First-principles data

Calculations on a fluorine–fluorine defect pair (FO–FO) in alpha-Al2O3 (charge -1, spin 1/2, about C1 symmetry, nucleus: F with 2 Al at 1.89 to 1.93 Å and 1 F at 2.06 Å, part of the defect, 1.89 Å from the atom with the most spin) with HSE06 hybrid DFT (remark: this charge is never the stable one; in a test radical the isotropic part was over 25% off the all-electron value) yield a principal value of A(¹⁹F) with the smallest magnitude of 12.9 MHz, a principal fluorine-19 hyperfine coupling of intermediate magnitude of 36.8 MHz, a ¹⁹F principal hyperfine coupling constant (largest in magnitude) of 167 MHz and a core contribution to the ¹⁹F Fermi-contact hyperfine coupling of -34.3 MHz.